Computed values

Within HSE06, GdO(NO₃) (space group #39) is found to have a computed smallest direct gap of 4.82 eV and a computed band gap with SOC of 4.70 eV. Within r²SCAN+rVV10, against HSE06's band edges, Feᵢ in wurtzite InAs is found to have a distance of the deepest charge transition level from the closer band edge of 0.21 eV. TlPO₃ (space group #114) was studied in HSE06 with spin-orbit coupling where it matters, over all directions, where its average electron effective mass equals 0.88 m0. Sr₂CaAlO₄F (space group #46) was studied in r2SCAN, where its magnetization M equals 0.0 μB/atom. Within r²SCAN+U+rVV10, a (100)-oriented surface of CuMgP₂O₇ (space group #2) is found to have a surface energy per unit area of 0.9 J/m2. NiPtGe2 (space group P21/m) was studied in r2SCAN, where its incompressibility equals 155 GPa. A (001)-oriented surface of CsNa₃Li₁₂Ge₄O₁₆ (space group #87) was studied in r2SCAN, where its surface energy per unit area equals 0.6 J/m2. BaNdCuTe₃ (space group #63) (elements: metals) was studied in r2SCAN (remark: another defect is cheaper), where its lowest antisite pair formation energy equals 1.38 eV. GdMg₂Sn (space group #139) was studied in r2SCAN (remark: the magnetic order is undecided), where its magnetization M equals 2.0 μB/atom. Within r2SCAN, interstitial P in Zr3Ta2C5 (space group R-3m) is found to have a change in the cell's net magnetic moment due to a single phosphorus interstitial of 0.00 Bohr magnetons. HgO2 (space group C2/m) was studied in HSE06, where its computed energy band gap equals 2.1 eV. Within r²SCAN+U, CrTiF₆ (space group #139) is found to have a largest atom-resolved magnetic moment of 3.11 Bohr magnetons, a magnetisation μ0M of 0.00 T and an energy change from FM to the most stable non-FM ordering of -1 meV per magnetic atom. A (100)-oriented surface of CsY₃O₅ (space group #62) was studied in r²SCAN+rVV10, where its surface energy per unit area equals 0.9 J/m2. Co_Bi in Bi₂OSe₂ (space group #129) was studied in the study of a defect (r²SCAN+rVV10, against HSE06's band edges), where its defect formation enthalpy at mid-gap EF under the growth conditions most favourable to the defect equals 1.13 eV. A (001)-oriented surface of Cu₂ZnSnTe₃Se (space group #8) was studied in r2SCAN, where its surface energy per unit area equals 0.3 J/m2. Lu₃Ir₃Ga₈ (space group #71) was studied in r2SCAN, where its magnetization M equals 0.0 μB/atom. Sr₂Te₅ (space group #63) was studied in r²SCAN+rVV10, where its mean atomic volume equals 33 Å³ per atom. Within r2SCAN, BaIn₆ (space group #125) is found to have a mean atomic volume of 30 Å³ per atom. Within HSE06, MgGa₂SiN₄ (space group #31) is found to have a computed smallest direct gap of 4.53 eV and a computed band gap with SOC of 4.45 eV. Within HSE06+D3, Cd2Zn2TeSe3 (space group C2) is found to have a magnetization M of 0.0 μB/atom. foordite SnNb₂O₆ was studied in HSE06, where its minimum direct CB1–CB2 splitting near the CBM (HSE06, up to 5 eV) equals 0.16 eV. Zn₃BeTe₄ (space group #215) was studied in HSE06, where its computed energy band gap equals 2.7 eV. Within r²SCAN, of the electrons alone, at long wavelengths, KLaPdO₃ (space group #12) is found to have a n_max − n_min of 0.539 and a RI of 2.269. A (0001)-oriented surface of TaBe₃ (space group #166) was studied in r2SCAN, where its r2SCAN molecular adsorption energy of H₂ equals -0.46 eV. YInO₃ (space group #185) was studied in an optimally tuned hybrid (PBE-based, with a spin-orbit correction), where its computed difference between the minimum direct gap and the fundamental gap with the optimally tuned hybrid functional equals 0.28 eV. Within DD-r²SCANH with spin-orbit coupling, CsAg₃S₂ (space group #12) is found to have a computed energy band gap of 1.6 eV. Within r²SCAN+rVV10, BaTaS₃ (space group #194) is found to have a heat of formation of -1.8 eV/atom. Within HSE06 (on a learned potential's structures, which DFT didn't relax again where its forces were small, with any size correction from that potential's own relaxations, and in HSE06's lattice), Ba₈HfTi₇O₂₄ (space group #107) (remark: here with no correction for the supercell's size) is found to have a HSE06 diffusion barrier for interstitial copper along the most favourable path of 0.713 eV. TaRu₂ (space group #164) was studied in r2SCAN, where its magnetization M equals 0.0 μB/atom. BiCuP₂Te₆ (space group #148) was studied in r²SCAN+rVV10, where its magnetization M equals 0.0 μB/atom. LaZnGa₃ (space group #119) was studied in r2SCAN, where its magnetization M equals 0.0 μB/atom. Within r2SCAN, NpCuGe (space group #194) is found to have a magnetization M of 1.3 μB/atom.